Calculated properties

Cl-covered (6.9 atoms/nm²), Al/Rh-terminated RhAl(110) surface with one I adatom added, simulation cell of 1.01 nm² in the surface plane by optB88-vdW//rev-vdW-DF2 (remark: the same calculation in rev-vdW-DF2 missed its lab check on clean surfaces) -> adsorption energy E$_{ads}$ (negative = bound) -2.43 eV, shift in adsorption energy vs. the clean surface (positive if weaker) 0.63 eV
step Al(CH$_3$)$_2$* + ZrF$_4$* → Al(CH$_3$)$_2$F* + ZrF$_3$* on ZrAl$_3$(110) (D0_23 structure, Al-terminated) by rev-vdW-DF2 (remark: this method missed its lab check; the saddle has no imaginary mode on a rigid slab) -> reaction barrier referenced to the separately adsorbed reactants 0.66 eV
oxidative reaction of the ClO⁻ ion with the Ge–Ge linkage of Ge(OH)$_3$–GeH$_3$ (a molecular model of germanium) in aqueous medium, one-step oxidation, [etchant] = 1 M, 3 extra explicit H2O by ωB97M-V/SMD//B3LYP-D4 (remark: this method missed its lab check; the change with temperature is unreliable; only the oxidant's O transfer was searched, and its Cl transfer may be much faster; ωB97M-V's barriers for Ge and SiGe are far above those from measured etch rates) -> Gibbs energy of activation at 80 °C taken as the largest increase from the reactants or any preceding minimum 92.0 kJ/mol, log10 of the Eyring rate constant per bond (s⁻¹) at 80 °C and 1 M etchant -0.7
vacant Si site near the interface of SiO$_2$ on 4H-SiC(1-100), 3.7 Å into the 4H-SiC from interface 1, at a site bonded to 4 C, Fermi level at the VBM of 4H-SiC, against Si by HISS (remark: one site in one model; not checked against measurements) -> formation energy (q = -1) 9.97 eV, formation energy (q = -2) 12.71 eV, formation energy (q = -3) 15.98 eV, formation energy (q = -4) 19.77 eV
hexagonal La$_2$O$_3$(0001) hydroxylated to 10.0 OH/nm², reaction O-Zr(NMe2)3* + H2O → O-Zr(NMe2)2(OH)* + HNMe2 (co-reactant's ligand exchange; following O-H* + Zr(NMe2)4 → O-Zr(NMe2)3* + HNMe2; the grafted Zr is bonded to one O and two OH of the surface), 1.20 nm² slab cell by rev-vdW-DF2//r2SCAN+rVV10 (remark: r2SCAN+rVV10 missed its lab check on barriers; a higher saddle may lie on the way; the saddle covers only a later part of the step; the saddle covers only part of the step) -> E$_b$,rev referenced to the adsorbed products -0.02 eV
amorphous HfO$_2$ surface model (OH coverage = 6.7 nm⁻²), band of the antisymmetric Hf-O stretch of O bonded to two Hf (one mode per cell) at the reacting site before the step O-HfCl3* + H2O → O-HfCl2(OH)* + HCl (earlier: HfCl4 binds at O-H and loses Cl as HCl), lateral cell size 1.2 nm² by DFT (PBEsol) (remark: one small patch, and a learned potential made the glass) -> average interatomic distance in the bonds that stretch 1.908 Å
Ni2Al3 (P-3m1), Y migration by the vacancy mechanism, on Al's site, paired with a vacancy of Al by RPBE on r2SCAN geometries (remark: not checked against measurements; the host rearranges differently round the pair and the lone vacancy) -> vacancy–solute binding energy, positive for attraction 1.92 eV
rock salt-type GaN:Sr,Ge (4.17% Sr, 4.17% Ge, relative to all cations), zero stress, one Ga$_{44}$Sr$_2$Ge$_2$N$_{48}$ special quasirandom structure (SQS) by DFT (PBEsol) (remark: the same calculation in r2SCAN+rVV10 missed its lab check) -> total energy difference with respect to the wurtzite phase 793.8 meV per formula unit
H-elimination step cyclo[CH$_2$CH$_2$CH$_2$CH$_2$CH$_2$CH$_2$]* → cyclo[CH$_2$CH$_2$CH$_2$CH$_2$CH$_2$CH]* + H* on a Ti$_5$Si$_3$(0001) slab with Si/Ti termination by RPBE//rev-vdW-DF2 (remark: not checked against measurements; the program warned about an electronic state) -> ΔE$_{rxn}$ (species adsorbed separately) -1.23 eV
clean Mo(100) + 10.1 N/nm², recoil ejection of Mo from the surface, kick along the outward normal to Mo, 9 Mo-Mo and 4 Mo-N bonds to the surface, 0.25 Å below the highest atom, 0.79 nm² cell at 0 K, one trajectory at 7.634 eV recoil by r2SCAN molecular dynamics -> pull-back force on Mo at 14.73 fs 3.02 eV/Å, pull-back force on Mo at 27.81 fs 3.29 eV/Å, pull-back force on Mo at 47.46 fs 3.24 eV/Å, pull-back force on Mo at 69.92 fs 1.88 eV/Å, pull-back force on Mo at 97.99 fs 1.01 eV/Å, pull-back force on Mo at 131.67 fs 0.62 eV/Å
metathesis reaction IrH(CO)$_4$ + Zn(C$_2$H$_5$)$_2$ → Ir(C$_2$H$_5$)(CO)$_4$ + ZnH(C$_2$H$_5$) in the gas phase by r2SCAN-D4 on a saddle from the learned potential OrbMol-v2 (remark: not checked against measurements; DFT didn't confirm this saddle) -> saddle-point electronic energy on the singlet PES relative to the reactant asymptote 233.5 kJ/mol
a single Rh adatom on Zn(0001) by r2SCAN+rVV10 -> shortest interatomic distance to Zn at the top of the lowest hopping barrier 2.36 Å, height above the topmost atom of the clean surface at the saddle point of the lowest-barrier hop 1.58 Å, QTAIM (Bader) charge at the saddle point of the lowest-barrier hop -0.50 e, absolute value of the Hirshfeld-projected spin moment on the adatom, easiest-hop TS 0.00 μB
gaseous GaMe2(PH3), name: dimethyl(phosphine)gallium by PBE0-D3(BJ)//ωB97X-D3(BJ) (remark: not checked against measurements) -> adiabatic EA with the anion optimized to a complex of weakly interacting fragments 0.71 eV, vertical detachment energy of the anion (weakly bound fragments) 1.34 eV
antipolar orthorhombic (Pbca) ZrO2 with Gd on 12.5% of the cation sites and compensating vacancies on 3.12% of the O sites, clamped to the polar phase's (111) plane at 0% biaxial strain, in its own lowest orientation, one quasi-random Zr28Gd4O62 cell by HSE06 on r2SCAN+rVV10 geometries (remark: not checked against measurements; a more distorted form of the stress-free polar phase is lower) -> energy referenced to the polar Pca21 film -12.2 meV per formula unit
wurtzite aluminium nitride (No. 186), Mg$_\text{Al}$–V$_\text{N}$ center, charge +1, spin 1/2, about Cs symmetry, nucleus: Al with 4 N at 1.86 to 1.92 Å, 2.97 Å from the atom with the most spin, mean of 2 alike by DD-PBE0 on HSE06 geometries -> aluminum-27 nuclear quadrupole coupling eQV_zz/h -3.48 MHz, ∫(ρ↑ − ρ↓) dV over the atom's Voronoi cell 0.004 electrons
low-cristobalite SiO$_2$ (101) facet terminated by single silanols at 4.9/nm², O atom (in a molecule with no bond to the surface; bonded to P; accepting 2 H bonds from O) of intact adsorbed PO(OMe)3, coverage 0.61 × 10¹⁴ cm⁻² by r2SCAN+rVV10 -> bond length d(O-P) 1.48 Å, min. accepted H-bond length (H···A, donor O) 1.64 Å, height above the topmost non-hydrogen atom of the adsorbate-free surface 1.2 Å
gaseous HfCl3(OPh), name: trichloro(phenoxo)hafnium by G0W0@ωB97X-D3(BJ)//ωB97X-D3(BJ) (remark: not checked against measurements) -> binding energy of occupied level 13 counted down from the HOMO, degenerate levels counted once 14.7 eV, binding energy of occupied level 14 counted down from the HOMO, degenerate levels counted once 14.9 eV, binding energy of occupied level 15 counted down from the HOMO, degenerate levels counted once 15.4 eV, binding energy of occupied level 16 counted down from the HOMO, degenerate levels counted once 16.0 eV, binding energy of occupied level 17 counted down from the HOMO, degenerate levels counted once 16.8 eV, binding energy of occupied level 18 counted down from the HOMO, degenerate levels counted once 18.0 eV
ordered Hf$_{0.5}$Zr$_{0.5}$O$_2$ (No. 7), La$_\text{Zr}$–Y$_\text{Zr}$ center, ordered alloy, ground-state structure in each charge state by DD-r2SCAN (remark: the pair may not be bound; not checked against measurements) -> lowest eigenvalue of the elastic dipole tensor in charge state -2, with the Fermi level at the VBM (positive for lattice expansion) 21.4 eV, second-largest principal value of the elastic dipole tensor P$_{ij}$ at q = -2 with the Fermi level at the valence band edge (positive sign for expansion) 33.6 eV, largest principal elastic dipole component, q = -2, Fermi level referenced to and set at the VBM (positive sign for lattice dilation) 36.8 eV
interstitial N near the interface of SiO2 on Si3N4, 1.1 Å into the amorphous SiO2 from interface 2, bonded to 1 N + 1 Si at charge +1, bonded to 3 Si at charge -3 by HISS (remark: one site in one model; a metastable level in HSE06; includes a wider rearrangement of the stack; the defect moves or rebonds away from this site; not converged with the cell's size; the same calculation in HSE06 missed its lab check) -> ε(-1/-2) − E$_{VBM}$, a-Si$_3$N$_4$ 4.00 eV
amorphous In-Ga mixed oxide with a molar In-to-Ga ratio of 1:2, O atom (bonded to 1 In and 2 Ga; 2.53 Å from the defect) at an O vacancy (charge +2; the missing O was bonded to 1 In and 2 Ga; nearest metals Ga at 2.0 Å, Ga at 2.3 Å, In at 2.5 Å, Ga at 2.9 Å and Ga at 3.1 Å) by r2SCAN meta-GGA (remark: such values missed their lab check; a learned potential made the glass) -> ¹⁷O quadrupolar coupling constant C_Q 4.38 MHz, quadrupolar asymmetry 0.87
aqueous conversion of [Hg(C2HO4)(H2O)5]⁺ (octahedral, singlet, ligand bound by 1 carboxyl O, protonated at carboxyl O) to [Hg(C2HO4)(H2O)3]⁺ (trigonal bipyramidal, singlet, ligand bound by 2 carboxyl O, protonated at carboxyl O), balanced by liquid water; ligand, in any protonation state: oxalate by r2SCAN-D4/SMD//B3LYP-D4 with no outer waters (remark: not checked against measurements) -> standard Gibbs energy difference (products − reactants) at 25 °C 6.0 kJ/mol
Nb at the Σ5 symmetric tilt grain boundary on the (210) plane with [001] tilt axis in fcc Ir, Ir-site substitution at the site of greatest compression, GB area per solute 0.83 nm² by r2SCAN meta-GGA (remark: this method missed its lab check) -> segregation energy ΔE$_{seg}$ from a bulk Ir substitutional site (negative if bound) 0.14 eV
zinc blende indium(III) phosphide (No. 216), Be$_\text{In}$–V$_\text{In}$ center, in the lowest-lying minimum on its diffusion path by DFT (PBEsol) (remark: the pair may not be bound; the same calculation in r2SCAN missed its lab check) -> relaxation volume of the defect with charge -4, electron chemical potential at the VBM -47.2 Å3, ΔV$_{rel}$ (q = -4, E$_F$ = E$_C$) -98.6 Å3
H-terminated Si(001)-(2×1), reaction Ga(CH3)3(g) + H* → Ga(CH3)2* + CH4(g) (exchange with a surface group; the two bonds swap partners) at a surface Ge atom next to Si, periodic cell with a 2.36 nm² cross section by HSE06-D3(BJ)//r2SCAN+rVV10 with a CCSD(T) cluster correction (remark: not checked against measurements) -> initial-state adsorption energy ΔE$_{ads}$ (negative if energetically favourable) -0.51 eV, reaction energy from separated reactants to separated products -1.19 eV, relative energy of the adsorbed product state before desorption (separated reactants = 0) -1.36 eV, desorption energy of the gaseous byproduct 0.17 eV
bare (111)-oriented platinum surface, Cl atom (in Cl3Ti; bonded to Ti, and to Pt of the surface; one of 2 alike) of the adsorbed product of the step TiCl4 → TiCl3* + Cl*, coverage 0.94 × 10¹⁴ cm⁻² by RPBE ΔSCF on r2SCAN+rVV10 geometries (remark: not checked against measurements; the program warned about the relaxation's electronic state; the product may have lower forms) -> BE(Cl 2p3/2) + Φ(adsorbate-free surface) − BE(Cl 2p3/2, Cl bonded to Ti in TiCl$_4$ gas) -2.17 eV
α-aluminium oxide (No. 167), Ga$_\text{Al}$–V$_\text{O}$ center, charge +1, spin 1/2, about C1 symmetry, nucleus: Al with 5 O at 1.78 to 1.96 Å, 2.88 Å from the atom with the most spin by HSE06 hybrid DFT (remark: this charge is never the stable one) -> aluminum-27 nuclear quadrupole coupling eQV_zz/h 5.60 MHz, η$_{EFG}$ 0.14, ∫(ρ↑ − ρ↓) dV over the atom's Voronoi cell 0.078 electrons, net s-electron spin within the atom's projector augmented-wave sphere 0.002 electrons, p-projected spin magnetization within the atom's PAW sphere 0.006 electrons, d-orbital spin population in the atom's PAW sphere 0.005 electrons
bare (111)-oriented aluminum surface, ordered monolayer of the alcohol C18H38O (R-OH → RO* + ½ H2, R = octadecyl), 4.15 × 10¹⁴ molecules/cm², 2 per cell by rev-vdW-DF2 (remark: not checked against measurements) -> φ (uncoated substrate) 4.25 eV
oxygen-vacancy–nitrogen complex near the interface of a-Al$_2$O$_3$-capped β-Ga$_2$O$_3$(-201), 1.1 Å into the a-Al$_2$O$_3$ from interface 1 by HSE06 hybrid DFT (remark: one site in one model; a lower structure may be missing; not checked against measurements) -> passivation reaction energy (negative if exothermic) exchanging atoms with N2 molecules (Fermi level at mid-gap of β-Ga2O3) 1.31 eV, passivation reaction energy (negative if exothermic) from NH3, releasing 3/2 H2 (Fermi level at mid-gap of β-Ga2O3) 2.43 eV
gas-phase protolysis Rh(hfac)(CO)2 + (CH3)2NNH2 → Rh(CH3N(CH3)NH)(CO)2 + Hhfac, Hhfac: hexafluoroacetylacetone (enol), hfac: hexafluoroacetylacetonate by ωB97M-V//ωB97X-D3(BJ) -> quantum tunnelling correction factor at 100 °C from the Eckart model for the highest transition state 1, quantum tunnelling correction factor at 200 °C from the Eckart model for the highest transition state 1, quantum tunnelling correction factor at 300 °C from the Eckart model for the highest transition state 1, quantum tunnelling correction factor at 400 °C from the Eckart model for the highest transition state 1
SiHCl$_3$ on EtCp-covered Ni/Si-terminated NiSi(111) (1.9 EtCp per nm²), simulation cell of 1.54 nm² in the surface plane by optB88-vdW//rev-vdW-DF2 (remark: the same calculation in rev-vdW-DF2 missed its lab check on clean surfaces; the clean surface's cell may differ in width) -> shift in adsorption energy vs. the clean surface (positive if weaker) -0.19 eV
Cl diffusing along the Σ11 (113)[1-10] STGB of fcc Rh by RPBE (remark: the same calculation in r2SCAN missed its lab check) -> relative energy of substitutional Cl, referenced to the most stable Cl state there 0.00 eV, energy of the Cl_Rh–v_Rh pair above the most favourable Cl configuration there 0.46 eV, energy difference between the Cl interstitial or interstitialcy and the most stable state of Cl there 1.64 eV
RuAl (Pm-3m), Ti on Ru's site at the top of the slip by [001] on (110) by PBEsol on r2SCAN geometries (remark: not checked against measurements; the reference site may not be converged; the straight path's top, though a path that relaxes sideways is lower) -> segregation energy at the site closest to the fault plane (negative = bound) -0.243 eV, segregation energy on the site near the fault that is lowest in r2SCAN but not in this method, negative if bound -0.117 eV